Calculated properties

Q: What does r2SCAN+D3(BJ) give for ordered Cd0.5Hg0.5O [P21/c] ((2,2) superlattice)?
A: The mean bond length at the Hg site for 2-fold coordination is 2.097 angstrom and the mean bond length at the Cd site for 2-fold coordination is 2.348 angstrom.